hydroxylated monoclinic HfO2(-111), with 2.3 terminal OH and 2.3 bridging OH per nm², reaction O-H* + MoF6 → O-MoF5* + HF (with that O pulled off the surface), 1.31 nm² cell, gas at 10 Pa | transition-state theory on optB88-vdW//r²SCAN+rVV10 (remark: r2SCAN+rVV10 missed its lab check on sticking probabilities; a lower path may exist; includes a rearrangement of the surface; the adsorbed and transition states count from slightly different forms of the surface; the adsorbed molecule has a nearly broken bond; with estimated vibrations) | base-10 logarithm of the per-site net rate in s⁻¹ at 150 °C, assuming no competing reactions: 4.2 | base-10 logarithm of the per-site net rate in s⁻¹ at 250 °C, assuming no competing reactions: 4.2 | base-10 logarithm of the per-site net rate in s⁻¹ at 350 °C, assuming no competing reactions: 4.2 | base-10 logarithm of the per-site net rate in s⁻¹ at 450 °C, assuming no competing reactions: 4.1
clean (100) surface of TiN, reaction MoCl5 → MoCl4* + Cl* at a full inhibitor layer of benzoic acid (bound by PhCOOH → C7H5O2* + ½ H2; 5.6 per nm²), 1.78 nm² cell, gas at 10 Pa | transition-state theory on rev-vdW-DF2//r²SCAN+rVV10 (remark: not checked against measurements; a surface atom is drawn up, over an unknown barrier; each molecule is taken to wait as the bound ion; from a constrained structure, not a true saddle; with estimated vibrations) | log10 of the reactive uptake coefficient at 400 °C: -42.2